Computed values

We ran transition-state theory on PBEsol with r2SCAN+rVV10's prefactor on a single copper adatom on Al(111) whose surface layer is a quarter Ge (remark: not checked against measurements; the adatom is metastable, as it's lower once it enters or rearranges the surface; the added element's arrangement is assumed) and found that its exchange frequency per pathway with a surface atom at 25 °C is 6.8e+10 s⁻¹.
When a single Ta atom adsorbed on Au(111) is calculated with transition-state theory on PBEsol (remark: the same calculation in r2SCAN+rVV10 missed its lab check on barriers; the adatom is metastable, as it's lower once it enters or rearranges the surface; the prefactor is assumed, and may be tenfold off), the exchange frequency per pathway with a surface atom at 25 °C is 1.2e+08 s⁻¹, the exchange frequency per pathway with a surface atom at 100 °C is 1.4e+09 s⁻¹, the exchange frequency per pathway with a surface atom at 250 °C is 2.3e+10 s⁻¹ and the exchange frequency per pathway with a surface atom at 400 °C is 1.2e+11 s⁻¹.
We ran transition-state theory on r2SCAN+rVV10 on a single Zr adatom on Mo(211) (remark: this method missed its lab check on barriers; the program warned about an electronic state; the slab's magnetism may be an artefact; the prefactor is assumed, and may be tenfold off) and found that its exchange frequency per pathway with a surface atom at 25 °C is 6.8e-15 s⁻¹, its exchange frequency per pathway with a surface atom at 100 °C is 1.5e-09 s⁻¹, its exchange frequency per pathway with a surface atom at 250 °C is 0.0018 s⁻¹ and its exchange frequency per pathway with a surface atom at 400 °C is 4.2 s⁻¹.
We ran transition-state theory on r2SCAN+rVV10 with RPBE's prefactor on a single Pt atom adsorbed on Ni(100) (remark: this method missed its lab check on barriers; the prefactor is assumed, and may be tenfold off) and found that its exchange frequency per pathway with a surface atom at 25 °C is 4.1e-08 s⁻¹, its exchange frequency per pathway with a surface atom at 100 °C is 0.00038 s⁻¹, its exchange frequency per pathway with a surface atom at 250 °C is 13 s⁻¹ and its exchange frequency per pathway with a surface atom at 400 °C is 4100 s⁻¹.
When an isolated nickel adatom on a two-layer pseudomorphic nickel film on the (0001) surface of ruthenium is calculated with transition-state theory on RPBE (remark: not checked against measurements; it's partly embedded in the top layer; the added element's arrangement is assumed; the prefactor is assumed, and may be tenfold off; only a scale, as the barrier is under 3 kT), the exchange frequency per pathway with a surface atom at 400 °C is 1.3e+12 s⁻¹.
When an isolated Ru adatom on 2 ML of pseudomorphic Ti on Ta(110) is calculated with transition-state theory on r2SCAN+rVV10 with PBEsol's prefactor (remark: not checked against measurements; the program warned about an electronic state; the added element's arrangement is assumed; the prefactor is assumed, and may be tenfold off), the exchange frequency per pathway with a surface atom at 25 °C is 2.4e-06 s⁻¹, the exchange frequency per pathway with a surface atom at 100 °C is 0.011 s⁻¹, the exchange frequency per pathway with a surface atom at 250 °C is 150 s⁻¹ and the exchange frequency per pathway with a surface atom at 400 °C is 31000 s⁻¹.
When one Al atom adsorbed on the Ag(111) slab with an applied equibiaxial tensile strain of 3% is calculated with transition-state theory on r2SCAN+rVV10 (remark: not checked against measurements; the prefactor is assumed, and may be tenfold off), the exchange frequency per pathway with a surface atom at 25 °C is 13000 s⁻¹, the exchange frequency per pathway with a surface atom at 100 °C is 610000 s⁻¹, the exchange frequency per pathway with a surface atom at 250 °C is 5e+07 s⁻¹ and the exchange frequency per pathway with a surface atom at 400 °C is 5.7e+08 s⁻¹.
When one Al atom adsorbed on the Cu(100) slab with an applied equibiaxial tensile strain of 3% is calculated with transition-state theory on r2SCAN+rVV10 (remark: not checked against measurements; the prefactor is assumed, and may be tenfold off), the exchange frequency per pathway with a surface atom at 25 °C is 87000 s⁻¹, the exchange frequency per pathway with a surface atom at 100 °C is 3.3e+06 s⁻¹, the exchange frequency per pathway with a surface atom at 250 °C is 2.1e+08 s⁻¹ and the exchange frequency per pathway with a surface atom at 400 °C is 2.2e+09 s⁻¹.